Computed values

We ran DD-PBE0 on HSE06 geometries on Si on Hf's site next to Si on Hf's site in monoclinic HfO2 (space group P21/c) (charge -1, spin 1/2, about C1 symmetry, nucleus: Hf with 7 O at 2.04 to 2.23 Å, 3.46 Å from the atom with the most spin) (remark: this charge is never the stable one; the isotropic part lacks core polarization) and found that its ¹⁷⁷Hf Fermi contact hyperfine interaction is 11.7 MHz and its axial part (A∥ − A_iso)/2 of the ¹⁷⁷Hf hyperfine tensor is 0.86 MHz.
When the etch step (*Ge)GeF3 → *GeF + GeF2(g) (GeF2 leaving; once the site has reacted with 2 F2) on Si0.5Ge0.5(100)-(2×1), with one F on each dimer atom (1.22 nm² cell) is calculated with RPBE//r2SCAN+rVV10 (remark: r2SCAN+rVV10 missed its lab check on desorption; one random arrangement of the alloy; other bonds change too), the reaction energy to the separated products is 0.19 eV and the ΔE_des of the gaseous product is -0.10 eV.
When the aqueous conversion of [Sc(C6H5O7)(H2O)4] (capped octahedral, singlet, ligand bound by 1 alcohol O and 2 carboxyl O, protonated at carboxyl O) to [Sc(C6H5O7)(H2O)4] (capped trigonal prismatic, singlet, ligand bound by 1 alcohol O and 2 carboxyl O, protonated at carboxyl O) (ligand, in any protonation state: citrate) is calculated with ωB97M-V/SMD//B3LYP-D4 with 12 explicit outer waters and a learned potential's vibrations (remark: not checked against measurements; unsure by about 10 kJ/mol), the ΔG° at 25 °C is 37.0 kJ/mol.
When the Si-O bond cleavage of cluster Si(CF3)(OH)2-OSiH3 (modelling a low-k film or a silane monolayer) by aqueous HF with H3O⁺ (3 additional explicit water molecules, 1 M preassociated etchant, associative pathway) is calculated with LC-ωPBE-D3(BJ)/SMD//B3LYP-D4 (remark: this method missed its lab check), the overall free-energy barrier ΔG‡ (25 °C, largest climb from the reactants or any earlier minimum) is 44.2 kJ/mol and the lg(k/s⁻¹) per bond from Eyring theory at 25 °C and c(preassociated etchant) = 1 mol/L is 5.1.
When a Hf atom (bonded to 4 Cl, and to 3 O of the surface) of intact adsorbed HfCl4 on bare (101) surface of anatase TiO2 (0.86 nm⁻² coverage) is calculated with r2SCAN ΔSCF on r2SCAN+rVV10 geometries (remark: not checked against measurements; less sure for a transition metal in a compound), the shift in Hf 4f7/2 core ionisation energy relative to hafnium attached to 4 Cl in HfCl4 gas is -1.83 eV, the initial-state component of the Hf 4f7/2 binding energy shift with respect to Hf coordinated by 4 Cl atoms in gaseous HfCl4 is -0.39 eV and the final-state contribution to the Hf 4f7/2 core-level shift relative to Hf bonded to 4 Cl in gas-phase HfCl4 is -1.44 eV.
When boron interstitial migration in Hf (space group P63/mmc) (highest TS for 2D diffusion in the (001) plane, B coordination: 6 Hf) is calculated with r2SCAN meta-GGA, the lower vibrational energy ħω of B perpendicular to the migration path (host atoms fixed) is 56 meV and the energy ħω of the higher of the two B modes transverse to the diffusion path (frozen lattice) is 86 meV.
When a surface O atom (bonded to 2 Al, and to W of the adsorbate; 0.1 Å above the adsorbate-free surface's top heavy atom) beside the adsorbed product of the step O-H* + O-WCl4* → (O)2WCl3* + HCl (earlier: WCl5 binds at O-H and loses Cl as HCl) on hydroxylated α-Al2O3(0001) slab carrying 15.3 bridging OH groups per square nanometer of surface (0.73 nm⁻² coverage) is calculated with r2SCAN+rVV10 (remark: the product may have lower forms), the minimum O–Al bond length is 1.89 Å, the O-Al bond length (max) is 2.16 Å and the interatomic distance of the O-W bond (substrate to adsorbate) is 1.82 Å.
When oxygen in an interstitial position (O_i) in zinc-blende InP (space group F-43m) (charge 0, C1 but nearly Cs symmetry, local vibrational mode: the 2nd highest of 5 found about its light atoms) is calculated with RPBE at r2SCAN's lattice (remark: the defect has a further local mode, which wasn't calculated), the harmonic vibrational frequency (64-site supercell, single k-point) is 395 cm-1.
We ran DD-RSH-CAM on interstitial Co in Zn2SnO4 (space group P4122) (remark: a lower state may be missing; the guest may have taken a host atom's site; this method missed its lab check on levels) and found that its emission FWHM at 300 K for electron capture in charge state +3 is 0.71 eV.
We ran a collision-limit estimate on ωB97M(2)//PBE0-D3(BJ) on the gas-phase reaction ScCl3(py) → ScCl3 + pyridine (py: pyridine) (remark: not checked against measurements) and found that its upper-bound log10 k(p→∞) at 200 °C, with k in s⁻¹ is -1.1, its upper-bound log10 k(p→∞) at 300 °C, with k in s⁻¹ is 2.2 and its upper-bound log10 k(p→∞) at 400 °C, with k in s⁻¹ is 4.6.
When an O atom (of a hydroxyl; neighbours Ga at 1.83 Å (which has 4 O), Ga at 1.92 Å (5 O); H at 1.013 Å; 1.01 Å from the defect) at interstitial H (charge +1; as a hydroxyl; nearest metals Zn at 2.5 Å, Ga at 2.5 Å, Ga at 2.5 Å, Ga at 2.6 Å and Zn at 2.8 Å) in amorphous Ga-Zn oxide (Ga:Zn = 1:1) (1 eV broadening, energy scale calibrated to ZnO's measured peak) is calculated with r2SCAN with a full core hole (remark: not checked against measurements; a learned potential made the glass; includes a lasting rearrangement of the glass), the σ_peak (O K-edge absorption, 1st of 3 peaks) is 0.79 Mb, the O K-edge absorption cross section at the 2nd of 3 peaks is 1.33 Mb and the absolute height of the 3rd of 3 oxygen K-edge absorption peaks is 0.99 Mb.
When oxygen at the tellurium position (OTe) in zinc-blende CdTe is calculated with r2SCAN+rVV10 with HSE06 band edges, the sole stable charge state is 0.00 e.
We ran r2SCAN+rVV10 on a loss peak (mostly the O-H stretch of hydrogen-bonded OH bonded to Si) in the infrared difference spectrum (after less before, reacting groups only, field normal to the surface, 20 cm-1 line width) of the step Zn-O-H* + HfCl4 → Zn-O-HfCl3* + HCl (earlier: ZnMe2 binds at O-H and loses Me as CH4, then H2O replaces the grafted group's Me with OH, releasing CH4) on α-cristobalite SiO2(101) with 4.9 single silanols per nm² (1.6 nm² cell) (remark: not checked against measurements; the product may have lower forms) and found that its IR intensity loss per cell (equivalent single line of the same peak height) is 320 km/mol.
We ran RPBE on an ordered alloy with C on 1 of 8 Ga sites in GaAs (space group F-43m) (neutral Ga7CAs8 cell of symmetry F-43m, in tension along [111], other stresses relaxed) (remark: the structure may change to another form before the highest stress) and found that its true tensile stress at 10.9% strain is 4.97 GPa, its true tensile stress at 11.6% strain is 5.25 GPa, its true tensile stress at 12.2% strain is 5.52 GPa, its true tensile stress at 13.4% strain is 5.99 GPa and its true tensile stress at 15.9% strain is 6.66 GPa.
When InSb (space group F-43m) ((111)[11-2] shear loading, all other σ_ij = 0) is calculated with RPBE, the shear stress (true) at 1.4% applied shear strain is 0.21 GPa, the shear stress (true) at 3.5% applied shear strain is 0.51 GPa, the shear stress (true) at 7% applied shear strain is 0.97 GPa, the shear stress (true) at 10.5% applied shear strain is 1.36 GPa, the shear stress (true) at 14% applied shear strain is 1.69 GPa and the shear stress (true) at 17.5% applied shear strain is 1.96 GPa.
We ran HSE06 on r2SCAN geometries on an O atom (bonded to 2 In and 2 Zn at 1.92 to 2.21 Å) in amorphous mixed oxide of indium, gallium and zinc in the atomic proportions 1:1:4 (quenched sample no. 6, free of defects) (remark: such values missed their lab check; a learned potential made the glass) and found that its nuclear quadrupole coupling constant C_Q of ¹⁷O is 2.02 MHz.
When a boron–magnesium defect pair (BSi–MgSi) in 4H-SiC (kk configuration on Si sites, total magnetic moment 2 μ_B for q = -1 and 1 μ_B for q = -2) is calculated with DD-r2SCAN (remark: the spin is unsure), the (-/2-) defect level above the top of the valence band is 1.20 eV and the (-/2-) defect level below the bottom of the conduction band is 2.30 eV.
We ran LAK on r2SCAN geometries on InAlP2 (P-4m2) with 3.12% of the P sites occupied by C (6.8×10²⁰ cm⁻³) (ordered alloy supercell, periodic charge-neutral doping, pristine r2SCAN lattice constants, SOC not included) (remark: the same calculation in HSE06 missed its lab check) and found that its calculated carrier-induced bandgap shift at matched hole density (undoped host, uniform neutralising background) is 0.024 eV, its hole optical effective mass (undoped host, same hole concentration, jellium background) is 0.705 m0 and its unscreened plasma energy of the pristine host with as many holes and a uniform compensating background charge is 1.15 eV.
When an ordered monolayer of the amine C18H39N (R-NH2 → RNH2*, R = octadecyl) on bare CoSi2(111), ending in a Si-Co-Si trilayer (4.1 molecules per nm², 2 per cell) is calculated with rev-vdW-DF2 (remark: this kind of calculation missed its lab check; such changes were mostly too negative; not every molecule is bonded to the surface), the coating-induced work function change is -2.41 eV.
We ran HISS on a vacancy of Zn in ZnTe (space group F-43m) (net spin 1 μB at charge -1 and 0 μB at charge -2) (remark: this method missed its lab check) and found that its (-/2-) defect level above the top of the valence band is 0.56 eV and its (-/2-) defect level below the bottom of the conduction band is 2.08 eV.
We ran r2SCAN+rVV10 on the etch step (*C)2CH2 + H(g) → (*C)CH3 + *C• (H• breaking the C-C back bond; once the site has reacted with 1 H2) on diamond(100)(2×1) with each dimer atom capped by one H (1.01 nm² surface cell) (remark: this method missed its lab check on barriers; semilocal DFT tends to lower or remove radicals' barriers) and found that its activation barrier relative to the adsorbed state is 1.38 eV, its ΔE_TS (relative to the separated reactants) is 1.29 eV, its reverse barrier is 1.43 eV and its effective activation energy E_a,eff (largest uphill climb from any state to a later one) is 1.38 eV.
When an O atom (bonded to 3 In and 1 Ga; 3.44 Å from the defect) at interstitial H (charge -1; as a hydroxyl; nearest metals In at 2.6 Å, In at 2.6 Å, In at 2.8 Å, In at 2.9 Å and In at 3.3 Å) in amorphous In-Ga-O with In:Ga = 2:1 is calculated with r2SCAN meta-GGA (remark: such values missed their lab check; a learned potential made the glass; metals trap two of the electrons, and in HSE06 such forms are almost never as stable as charge +1), the nuclear quadrupole coupling constant C_Q of ¹⁷O is 2.80 MHz and the quadrupole asymmetry parameter η is 0.13.
We ran r2SCAN meta-GGA on substitutional Co on Si sites at the (112)[1-10] symmetric tilt grain boundary of C11b-WSi2 (Si substitutional site, 2.8 Å off the boundary plane, 1 solute/0.82 nm²) (remark: not checked against measurements) and found that its solute segregation energy, referenced to a substitutional site in bulk WSi2 (negative values favour segregation) is -0.32 eV.
When an O atom (bonded to 2 Si at 1.60 Å with an angle of 152°; 2.6 Å from the defect's centre; 2.9 Å into the amorphous SiO2 from the SiO2/HfO2 interface nearest the channel's upper face) at interstitial O (charge 0; 1.1 Å into the amorphous SiO2 from the Si/SiO2 interface at the channel's upper face) in a stack of HfO2/SiO2/Si(001) is calculated with PBEsol ΔSCF on HSE06 geometries (remark: atoms' shifts narrowly missed their lab check; one small model of the interface; atoms move off their sites), the O 1s BE shift vs. the mean BE inside defect-free a-SiO2 on the channel's top surface is -0.03 eV, the initial-state term of the O 1s binding-energy shift relative to the average line in the amorphous SiO2 on the channel's top face without the defect is -0.21 eV and the final-state contribution to the O 1s core-level shift, referenced to the mean line in the defect-free amorphous SiO2 on the channel's upper face is 0.18 eV.